Computed values

When the reaction Ru(PhEt)(chd)* → Ru(chd)* + PhEt* on Ru(10-15) precovered with 11.8 H per nm² (1.69 nm² cell, PhEt: ethylbenzene, chd: 1,3-cyclohexadiene) is calculated with harmonic transition-state theory on rev-vdW-DF2 (remark: this method missed its lab check on clean surfaces' barriers; an adsorbate's ring lies on the surface, and has nearly left its metal; the barrier may be too high, as the path starts above the reactants' lowest state; may be too fast, as any rise to the separated fragments isn't counted), the log10 of the forward rate constant in s⁻¹ at 200 °C is 7.9, the log10 of the forward rate constant in s⁻¹ at 300 °C is 8.9 and the log10 of the forward rate constant in s⁻¹ at 400 °C is 9.5.